Computed values

crystal	symmetry	case	method	remark	result
zircon (ZrSiO4)	-	S_O center	r2SCAN with HSE06 band edges	a further charge may be stable	highest stable charge state 4 e; lowest stable charge state q 0.00 e
cubic TiSrO3	Pm-3m	Be_Ti center	hybrid DFT (HSE06)	a further charge may be stable	highest stable charge state 2 e; lowest stable charge state q -2 e
ZrHfO4	P-1	Cr_i center, chemically ordered alloy	r2SCAN with HSE06 band edges	a lower state may be missing; the carriers may be the host's own; a charge may not be stable; a further charge may be stable	highest stable charge state 5 e
Zn7MgSe8	F-43m	Al_Zn center, ordered alloy, 24g site, 4 Se neighbours at a mean 2.46 Å	r2SCAN with HSE06 band edges	this method missed its lab check	highest stable charge state 1 e; lowest stable charge state q 0.00 e
ZnMgSe2	P-4m2	Re_Zn center, chemically ordered alloy	DD-RSH-CAM	-	highest stable charge state 3 e; lowest stable charge state q 0.00 e
rock-salt PbSe	Fm-3m	interstitial N	hybrid DFT (HSE06)	a lower state may be missing; a further charge may be stable; this method missed its lab check	highest stable charge state 0.00 e; lowest stable charge state q -1 e
Bi3SbTe6	R-3m	H on Te's site, an ordered alloy, on the 6c site with 3 Bi neighbours at a mean 3.07 Å	r2SCAN+rVV10 with HSE06 band edges	a charge may not be stable; a further charge may be stable; this method missed its lab check	highest stable charge state 1 e; lowest stable charge state q -3 e
Ga3AlP4	P-43m	C on Al's site, an ordered alloy	DD-RSH-CAM	a further charge may be stable; this method missed its lab check	highest stable charge state 1 e; lowest stable charge state q -1 e
Ge4SeS3	P-1	C on Ge's site, an ordered alloy, on the 2i site with 2 S + 1 Se neighbours at a mean 2.47 Å	DD-RSH-CAM	-	highest stable charge state 2 e
ZnMgO2	Pmc21	B_i center, chemically ordered alloy	hybrid DFT (HSE06)	a lower state may be missing; this method missed its lab check	highest stable charge state 3 e; lowest stable charge state q 0.00 e
InAl3As4	P-43m	B on As's site, an ordered alloy	DD-RSH-CAM	-	highest stable charge state 0.00 e; lowest stable charge state q -2 e
luzonite AlGa3As4	P-43m	Na_i center, chemically ordered alloy	r2SCAN with HSE06 band edges	a lower state may be missing	highest stable charge state 1 e; lowest stable charge state q 0.00 e